Computed values

r²SCAN-L gives HgZn$_{4}$Te$_{4}$S [I$\bar{4}$] (remark: doubtful: it includes the strain energy of another functional's geometry) an energy of mixing ΔE$_{mix}$ (reference states: HgZn$_{4}$S$_{5}$ and HgZn$_{4}$Te$_{5}$, both in space group I$\bar{4}$) of 16.67 meV/atom.